Computed values

Within PBEsol+DMFT, Pd6Fe5Ge (Immm, No. 71) is found to have a largest long-lived d-shell local moment in the paramagnetic state of 2.789 μB and an instantaneous d-shell moment (maximum over sites) of 2.924 μB.
Ti5Te6Se2 (C2/m) (on the lattice of Hf5Te6Se2) was studied in PBEsol+DMFT, where its largest long-lived d-shell local moment in the paramagnetic state equals 0.462 μB, its instantaneous d-shell moment (maximum over sites) equals 1.609 μB and its m*/m_band equals 1.409.
ScRuZn5 (P4/mmm) was studied in PBEsol+DMFT, where its largest long-lived d-shell local moment in the paramagnetic state equals 0.095 μB, its instantaneous d-shell moment (maximum over sites) equals 1.302 μB and its m*/m_band equals 1.060.
Within PBEsol+DMFT, WMoO5 (Amm2, No. 38) is found to have a largest long-lived d-shell local moment in the paramagnetic state of 0.314 μB, an instantaneous d-shell moment (maximum over sites) of 1.659 μB and a m*/m_band of 1.233.
Within PBEsol+DMFT, ZrRuMnAl (F-43m) is found to have a largest long-lived d-shell local moment in the paramagnetic state of 2.250 μB and an instantaneous d-shell moment (maximum over sites) of 2.751 μB.
CuCs2F4 (I4/mmm, No. 139) was studied in PBEsol+DMFT, where its largest long-lived d-shell local moment in the paramagnetic state equals 0.957 μB and its instantaneous d-shell moment (maximum over sites) equals 0.980 μB.
PtPdHgIn (Pmmm) was studied in PBEsol+DMFT, where its largest long-lived d-shell local moment in the paramagnetic state equals 0.019 μB, its instantaneous d-shell moment (maximum over sites) equals 0.631 μB and its m*/m_band equals 1.008.
Within PBEsol+DMFT, Ca2NiLi3Ga4 (P-4m2) is found to have a largest long-lived d-shell local moment in the paramagnetic state of 0.068 μB, an instantaneous d-shell moment (maximum over sites) of 0.983 μB and a m*/m_band of 1.060.
Within PBEsol+DMFT, RuFeLaBaO6 (I-4, No. 82) is found to have a largest long-lived d-shell local moment in the paramagnetic state of 4.642 μB and an instantaneous d-shell moment (maximum over sites) of 4.678 μB.
Co7Mn (Fm-3m, No. 225) (under biaxial strain of +1% in the (001) plane) was studied in PBEsol+DMFT, where its largest long-lived d-shell local moment in the paramagnetic state equals 2.240 μB and its instantaneous d-shell moment (maximum over sites) equals 2.847 μB.
Within PBEsol+DMFT, AuV (P4/mmm, No. 123) (+3% [001] uniaxial strain) is found to have a largest long-lived d-shell local moment in the paramagnetic state of 0.975 μB, an instantaneous d-shell moment (maximum over sites) of 2.214 μB and a m*/m_band of 1.899.
Within PBEsol+DMFT, Hf4ZrVN4 (Cm) is found to have a largest long-lived d-shell local moment in the paramagnetic state of 0.462 μB, an instantaneous d-shell moment (maximum over sites) of 1.902 μB and a m*/m_band of 1.208.
Within PBEsol+DMFT, CuNi2S6 (C2/m, No. 12) is found to have a largest long-lived d-shell local moment in the paramagnetic state of 0.354 μB, an instantaneous d-shell moment (maximum over sites) of 1.100 μB and a m*/m_band of 1.599.
Cu4Ni3Mo (P-4m2, No. 115) was studied in PBEsol+DMFT, where its largest long-lived d-shell local moment in the paramagnetic state equals 0.647 μB, its instantaneous d-shell moment (maximum over sites) equals 1.905 μB and its m*/m_band equals 1.481.
Within PBEsol+DMFT, AlB2-type chromium diboride (P6/mmm, No. 191) is found to have a largest long-lived d-shell local moment in the paramagnetic state of 1.075 μB, an instantaneous d-shell moment (maximum over sites) of 2.156 μB and a m*/m_band of 2.644.
NiAl2S4 (C2/m) was studied in PBEsol+DMFT, where its largest long-lived d-shell local moment in the paramagnetic state equals 1.725 μB and its instantaneous d-shell moment (maximum over sites) equals 1.813 μB.